Computed values

Calculations on a pair made of substitutional nitrogen and interstitial oxygen in diamond cubic Si [Fd-3m, #227] (N↑ − N↓ equivalent to 1 μB at q = 0 and 0 μB at q = -1) with HSE06 (remark: such values missed their lab check) yield a lattice relaxation energy in charge state 0, starting from the relaxed structure of charge state -1 of 0.29 eV, a S (q = 0, from the q = -1 geometry) of 13, an effective vibrational energy ħΩ of the charge 0 state along the 0/-1 configuration coordinate of 22 meV, a lattice relaxation energy in charge state -1, starting from the relaxed structure of charge state 0 of 0.20 eV, a S (q = -1, from the q = 0 geometry) of 9.8 and an effective vibrational energy ħΩ of the charge -1 state along the 0/-1 configuration coordinate of 21 meV.
Calculations on RhF<sub>6</sub> on Zn/Rh(111) at an Zn precoverage of 15.9 atoms/nm² (slab cell with a surface area of 1.01 nm²) with rev-vdW-DF2 (remark: this method missed its lab check on clean surfaces; it may split as it lands) yield an E<sub>ads</sub> (negative if bound) of -5.23 eV.
With HSE06 ΔSCF on r2SCAN+rVV10 geometries, we obtain for a C atom (bonded to H and 2 C; one of 7 alike) of intact adsorbed MgCp2 on hydroxyl-terminated α-Al<sub>2</sub>O<sub>3</sub>(0001) at a bridging OH coverage of 15.3 nm⁻² (θ = 0.73 nm⁻²) (remark: not checked against measurements; partly dissociated, with a bond stretched by over 18%) a C 1s binding energy shift relative to C bonded to H, 2 C and Mg in gas-phase MgCp2 of -3.10 eV.
Calculations on the reaction Al(N(CH3)2)2(EtCp)* → Al(N(CH3)2)(EtCp)* + N(CH3)2* on Al/Co-terminated CoAl(110) with r2SCAN+rVV10//rev-vdW-DF2 (remark: the same calculation in rev-vdW-DF2 missed its lab check; an adsorbate's ring lies on the surface, and has nearly left its metal; the slab's lower magnetic state isn't used) yield an activation energy (E<sub>a</sub>) relative to the adsorbed reactant state of 0.97 eV.
With PBEsol on rescaled r2SCAN geometries, we obtain for a freestanding 0.87-nm-diameter nanowire oriented along the [2-1-10] direction of Ti [P6<sub>3</sub>/mmc, #194] (10 atoms/cell, 300 K, I ∥ wire axis) (remark: not checked against measurements; functionals differ widely on its moments) a G<sub>ball</sub> of 6.87 G₀, a Sharvin conductance per unit area of 0.924 ×10¹⁵ S/m², a ballistic conductance per unit area relative to bulk of 1.42, a conductivity normalised by its bulk value at the same constant τ of 1.01 and a max(G<sub>up</sub>, G<sub>down</sub>)/G<sub>total</sub> in the ballistic limit of 50 %.
Calculations on hexafluorobutadiene adsorbed on aminated monoclinic HfO2(001), with 3.8 bridging NH2 and 3.8 bridging OH per nm² (coverage 0.95 per nm², intact) with r2SCAN+rVV10 (remark: the surface is metastable, as it has a lower form; at best metastable, as a reacted form is lower in r2SCAN+rVV10) yield a total Bader charge summed over the adsorbate atoms, net of nuclear charge of -0.04 e and a ΔE<sub>vac</sub> on adsorption of -0.20 eV.
With HSE06+rVV10 on r2SCAN+rVV10 geometries, we obtain for one Sc atom on free-standing pristine monolayer InSe (remark: not checked against measurements) a penetration barrier through the sheet from the landing site of 0.89 eV.
With r2SCAN-D4/SMD//B3LYP-D4 with no outer waters and a literature proton hydration energy, we obtain for aqueous dissociation ([Sc(C<sub>2</sub>H<sub>7</sub>O<sub>7</sub>P<sub>2</sub>)(H<sub>2</sub>O)<sub>6</sub>]^2+ = [Sc(C<sub>2</sub>H<sub>6</sub>O<sub>7</sub>P<sub>2</sub>)(H<sub>2</sub>O)<sub>5</sub>]^+ + H<sub>2</sub>O + H^+) (ligand, in any protonation state: 1-hydroxyethane-1,1-diphosphonate) (remark: the same calculation in ωB97M-V/SMD missed its lab check; the method's mean absolute error on like measurements is 4.0 log units) an acidity constant pK_a at 25 °C of -5.4.
Calculations on an In atom (neighbours O at 2.11, 2.11, 2.12, 2.21 and 2.24 Å; nearest metal Ga at 2.97 Å; 4.84 Å from the defect) at an O vacancy with one H 3.3 Å away (charge 0; as H on metal; the missing O was bonded to 1 In, 1 Ga and 1 Zn; the metals nearest to the vacant site are In at 1.7 Å, Zn at 2.1 Å, In at 2.2 Å, Ga at 3.4 Å and In at 3.5 Å) in amorphous In-Ga-Zn oxide (In:Ga:Zn = 2:1:2) with HSE06 on r2SCAN geometries (remark: not checked against measurements; a learned potential made the glass; this method's Ga and In couplings were 30 to 70% too small in two measured radicals; the isotropic part lacks core polarization; this form is never the stable one in HSE06) yield a ¹¹⁵In hyperfine tensor average (A<sub>xx</sub> + A<sub>yy</sub> + A<sub>zz</sub>)/3 of 47.6 MHz, a ¹¹⁵In HFCC (smallest-magnitude principal component) of 45.3 MHz, an A<sub>mid</sub>(¹¹⁵In) (hyperfine principal value of intermediate magnitude) of 45.7 MHz and a ¹¹⁵In hyperfine coupling tensor principal component (largest in magnitude) of 51.7 MHz.
With LAK on r2SCAN geometries, we obtain for an O atom (neighbours Ga at 1.88 Å (which has 5 O), Zn at 1.93 Å (4 O), In at 2.13 Å (5 O); 1.88 Å from the defect) at an O vacancy (charge +2; the missing O was bonded to 2 In and 1 Zn; nearest metals Zn at 2.2 Å, In at 2.3 Å, In at 2.9 Å, Ga at 3.0 Å and In at 3.6 Å) in amorphous phase of In-Ga-Zn-O with 10:1:1 cation stoichiometry (remark: such values missed their lab check; a learned potential made the glass) a ¹⁷O quadrupole coupling constant (C_Q) of 3.21 MHz and an asymmetry η<sub>Q</sub> of the quadrupole coupling tensor of 0.56.
Calculations on HCOOH* + Cl* → HCOO* + HCl* on Ru(0001) (5.9 Cl/nm² precoverage) (slab cell with a surface area of 1.02 nm²) with r2SCAN+rVV10//rev-vdW-DF2 (remark: the same calculation in rev-vdW-DF2 missed its lab check on clean surfaces' barriers; the saddle is mainly another motion than the bond's breaking) yield an E<sub>act</sub> vs. separately adsorbed reactants of 0.89 eV, a reverse activation barrier from the separately adsorbed products of 0.61 eV and a ΔE<sub>TS</sub> relative to the clean surface (gas-phase reference for both) of 0.70 eV.
Calculations on an N dangling bond plus added F (two Si back-bonds) near the Si<sub>3</sub>N<sub>4</sub>/GaN polar-face interfaces (GaN(000-1)/a-Si<sub>3</sub>N<sub>4</sub>, N face, interface 2, distance 2.5 Å into a-Si<sub>3</sub>N<sub>4</sub>) with r²SCAN (remark: one site in one model; shallow levels aren't counted; a lower structure may be missing; the passivant doesn't stay bonded at the defect; the defect moves or rebonds away from this site) yield a lowest-energy charge state with the Fermi level at the GaN valence band edge of 2 e and a stable charge state at the CBM of GaN of 0.00 e.
With r²SCAN, we obtain for an O atom (bonded to 1 In, 1 Ga and 1 Zn; 2.99 Å from the defect) at an O vacancy (charge 0; the missing O was bonded to 1 In, 1 Ga and 1 Zn; nearest metals In at 1.8 Å, Ga at 2.0 Å, Zn at 2.2 Å, In at 3.3 Å and In at 3.5 Å) in amorphous phase of In-Ga-Zn-O with 2:3:1 cation stoichiometry (remark: not checked against measurements; a learned potential made the glass; includes a lasting rearrangement of the glass; with the core hole its sign may differ) an O 1s XPS binding energy shift (initial-state approximation) referenced to the mean of all O sites in the defect-free film of -0.42 eV and an initial-state oxygen 1s core-electron binding energy minus that of the same atom without the defect of 0.04 eV.
With optB88-vdW//rev-vdW-DF2, we obtain for the reaction of HfBr* with H* forming Hf* and HBr* on Hf/N-terminated HfN(100) (remark: the same calculation in rev-vdW-DF2 missed its lab check; freeing the products takes more than this barrier; probably too high; only an estimate, as no saddle converged; a reactant or product has no intact minimum) an E<sub>act</sub> vs. separately adsorbed reactants of 3.31 eV.
With DD-r2SCAN, we obtain for Be on C's site next to a vacancy of C in C [Fd-3m] (in its lowest form at each charge) a (-/2-) level relative to the valence band maximum of 2.73 eV, a ∂(ε(-1/-2) − E<sub>VBM</sub>)/∂P of 6 meV/GPa and a linear pressure coefficient of E<sub>CBM</sub> − ε(-1/-2) of -1 meV/GPa.
With r2SCAN+rVV10 on rev-vdW-DF2 geometries, we obtain for an ordered monolayer of the thiol C18H38S (R-SH → RS* + ½ H2, R = octadecyl) on unmodified tungsten (110) (4.72 molecules per square nanometre, with 1 in the computational cell) (remark: not checked against measurements) a reaction energy per molecule relative to the uncoated surface and gas-phase molecules (negative = favorable) of -4.06 eV and a φ (uncoated substrate) of 5.02 eV.
Calculations on interstitial Co in Si2CN4 [Aea2] with DD-RSH-CAM (remark: a lower state may be missing; this method missed its lab check on levels) yield a free-to-bound emission linewidth at room temperature (electron capture in charge state +2) of 0.71 eV.
Calculations on interstitial platinum in ZrHfO<sub>4</sub> [Cmmm, #65] (chemical potentials referenced to the elemental phases) with HSE06 (remark: a lower state may be missing; a hybrid suits this metal reservoir poorly; not checked against measurements) yield a formation energy with the Fermi level at midgap of 4.06 eV, an energetically most favorable charge state, Fermi level halfway between VBM and CBM of 2 e, an E<sub>f</sub>(q = +4, E<sub>F</sub> = E<sub>VBM</sub>) of -5.37 eV, an E<sub>f</sub>(q = +2, E<sub>F</sub> = E<sub>VBM</sub>) of -1.30 eV, an E<sub>f</sub>(q = 0, E<sub>F</sub> = E<sub>VBM</sub>) of 4.61 eV and an E<sub>f</sub>(q = -2, E<sub>F</sub> = E<sub>VBM</sub>) of 13.10 eV.
Calculations on the band of the bend of CH bonded to two C and Hf (mixed with the C-C stretch of CH bonded to two C and Hf; the 3rd highest in wavenumber of 5 such; 2 modes per cell) at the reacting site before the step O-Hf(C5H5)(OH)2* + H2O → O-Hf(OH)3* + CpH (earlier: HfCp(NMe2)3 binds at O-H and loses NMe2 as HNMe2, then H2O replaces the grafted group's NMe2 with OH, releasing HNMe2 (twice)) on (101) surface of α-cristobalite SiO<sub>2</sub> with 4.9 Q³ silanols/nm² (1.6 nm² per periodic cell) with r2SCAN+rVV10 yield a fraction of the band's vibrational character from the assigned motion of 58 %.
With r2SCAN-D4/SMD//B3LYP-D4, we obtain for the aqueous SiH(OH)<sub>2</sub>-H + HF reaction (Si-H cleavage) (with 3 extra explicit water molecules and 1 M etchant, via an associative route) (remark: this method missed its lab check; the change with temperature is unreliable) a log10(k<sub>Eyring</sub>/s⁻¹) per bond at 80 °C with 1 mol/L etchant of 4.7.
With HSE06, we obtain for O vacancy with added F near the amorphous HfO<sub>2</sub>/amorphous Al<sub>2</sub>O<sub>3</sub> interface (1.9 Å from interface 1 on the amorphous Al<sub>2</sub>O<sub>3</sub> side) (remark: one site in one model; not checked against measurements) a fluorine binding energy with respect to interstitial F 5.5 Å into amorphous Al<sub>2</sub>O<sub>3</sub> (positive = bound), Fermi level at the conduction-band minimum of amorphous HfO<sub>2</sub> of -1.12 eV.
With r²SCAN, we obtain for an O atom (bonded to 2 Ga and 1 Zn; 2.89 Å from the defect) at an O vacancy (charge 0; the missing O was bonded to 2 Ga and 1 Zn; nearest metals Ga at 1.5 Å, Ga at 1.7 Å, Ga at 3.5 Å, Ga at 3.6 Å and Zn at 3.6 Å) in amorphous gallium-zinc oxide (1:1 Ga:Zn) (remark: such values missed their lab check; a learned potential made the glass; includes a lasting rearrangement of the glass) a ¹⁷O quadrupole coupling constant (C_Q) of 4.71 MHz and an asymmetry η<sub>Q</sub> of the quadrupole coupling tensor of 0.69.
With transition-state theory on r2SCAN+rVV10, we obtain for an isolated Ni adatom on Ag(110) (remark: this method missed its lab check on barriers; the adatom is metastable, as it's lower once it enters or rearranges the surface) a per-path rate constant for hopping in the lowest-barrier direction at 25 °C of 3.3e+07 s⁻¹, a per-path rate constant for hopping in the lowest-barrier direction at 100 °C of 3.1e+08 s⁻¹, a per-path rate constant for hopping in the lowest-barrier direction at 250 °C of 4.1e+09 s⁻¹ and a per-path rate constant for hopping in the lowest-barrier direction at 400 °C of 1.7e+10 s⁻¹.
With RPBE on r2SCAN geometries, we obtain for K migration by the vacancy mechanism in OsAl [Pm-3m] (on Al's site, paired with a vacancy of Al) (remark: not checked against measurements; in the lowest pair an atom of Os has filled the Al vacancy and left its own site empty) a vacancy–solute binding energy, positive for attraction of 1.95 eV.